K2Ag2SeTe in P4mm was studied in PBE+D3, where its VRH shear modulus G equals 10.87 GPa, its Hill-averaged Young's modulus equals 28.50 GPa, its elastic stiffness coefficient c$_{11}$ equals 47.70 GPa, its elastic stiffness coefficient c$_{12}$ equals 5.95 GPa and its elastic stiffness coefficient c$_{13}$ equals 19.26 GPa.
Within GFN1-xTB (tight binding), 2H-SiGe is found to have a VRH shear modulus G of 37.59 GPa, a Hill-averaged Young's modulus of 96.75 GPa, a relative total energy (Cm phase taken as zero) of 31.01 meV per atom, an isotropic Poisson ratio (VRH) of 0.287 and a theoretical Vickers hardness (H$_v$, empirical model) of 5.676 GPa.